interstitial O near the interface of amorphous HfO2 on monolayer WS2, 0.1 Å into the monolayer WS2 from interface 1, bonded to 1 S at charge 0, bonded to 1 H + 1 Hf at charge -2 / TASK (remark: one site in one model; a metastable level in HSE06; the defect moves or rebonds away from this site; the same calculation in HSE06 missed its lab check) / trap energy above the valence band of 1L WS2, -1/-2 transition: 0.29 eV